Simulation summary

crystal; functional; shortest Zr-Si distance (adsorbate Zr, surface Si) [Å]; shortest Zr_ads–Zr_surf distance [Å]; shortest N-Zr distance (adsorbate N, surface Zr) [Å]; adsorbate Zr–N bond length [Å]; largest C-N bond length inside the adsorbate [Å]; largest Zr-C bond length inside the adsorbate [Å]
Zr(N(CH3)2)Cp adsorbed on Si-terminated ZrSi2(021) (axes c < a < b); rev-vdW-DF2; 2.62; 3.25; 2.41; 2.26; 1.48; 2.54